Computed values

| crystal | symmetry | case | functional | E_vac − E_F [eV] |
|---|---|---|---|---|
| orthorhombic ScNiZn | Pnma | (1 0 1) slab, spin polarisation off | r²SCAN | 3.5 |
| tetragonal VCu₂ | I4/mmm | (0 0 1) slab | r²SCAN | 3.9 |
| orthorhombic LiSn₃Te₄ | Cmmm | (1 1 0) slab | r2SCAN+rVV10 | 4.2 |
| tetragonal Ti₄VGa₃ | I4/mmm | (3 1 4) slab | r²SCAN | 3.8 |
| tetragonal Ni₃Pt₄Al | I4/mmm | (1 0 3) slab | r²SCAN | 4.6 |
| hexagonal LaNi₃Cu₂ | P6/mmm | (21-30) slab, spin polarisation off | r²SCAN | 3.5 |
| HfNi6Si4 | R-3m | (11-23) surface, no spin | GGA-PBEsol | 4.7 |
| Fe2Co3Al | P-3m1 | (11-20) surface | r²SCAN | 4.9 |
| RuBe2Zn | P4/mmm | (110) surface | r²SCAN | 4.6 |
| tetragonal Pd₂Cu₃ | P4/mmm | (1 0 5) slab | r²SCAN | 4.9 |
| orthorhombic HoZr₃Ir₂ | Pmc2₁ | (0 1 0) slab | r²SCAN | 3.0 |
| orthorhombic Ni₅Cu₇ | Cmmm | (0 6 1) slab | r²SCAN | 4.9 |
| tetragonal LuNi₂Ge₂ | I4/mmm | (1 0 3) slab, spin polarisation off | r²SCAN | 4.4 |
| tetragonal RuRh₂ | I4/mmm | (1 0 5) slab | r²SCAN | 4.8 |
| orthorhombic YCoSi₂ | Cmcm | (1 0 0) slab, spin polarisation off | r²SCAN | 4.2 |
| Mo2Co3Si | P63/mmc | (21-30) surface | r²SCAN | 4.4 |
| antiperovskite La₃InO | - | (1 1 0) slab | r²SCAN | 2.7 |
| orthorhombic Ti₃IrO | Cmcm | (0 0 1) slab | r²SCAN | 3.4 |
| rhombohedral Zr₂Mn₃Ni | R-3m | (21-31) slab | r²SCAN | 3.6 |
| YTaGe | P4/nmm | (001) surface | r2SCAN+rVV10 | 2.4 |
| monoclinic InAsTe₃ | P2₁/m | (0 0 1) slab | r2SCAN+rVV10 | 5.3 |
| orthorhombic TmNiC₂ | Amm2 | (1 0 0) slab, spin polarisation off | r²SCAN | 3.3 |
| tetragonal HfSiP | P4/nmm | (1 1 1) slab | r2SCAN+rVV10 | 4.3 |
| tetragonal La₅CuAg₄ | P4/mmm | (2 1 5) slab | r²SCAN | 2.9 |
| tetragonal NaSn₃Se₄ | I4/mmm | (1 0 1) slab | r2SCAN+rVV10 | 4.3 |
| orthorhombic Ti₂NbSn | Cmcm | (1 1 0) slab | r²SCAN | 4.2 |
| tetragonal PdAg₃ | I4/mmm | (1 0 0) slab | r²SCAN | 4.5 |
| tetragonal LiSn₃Se₄ | I4/mmm | (1 0 0) slab | RPBE | 4.6 |
| PrPt3Cu2 | P6/mmm | (21-32) surface | r²SCAN | 4.2 |
| hexagonal ScAgGe | P6₃/mmc | (13-40) slab | r²SCAN | 4.3 |
| hexagonal Zr₅CuPb₃ | P6₃/mcm | (11-20) slab | r²SCAN | 4.1 |
| hexagonal Zr₅Sn₃P | P6₃/mcm | (10-11) slab | r²SCAN | 3.7 |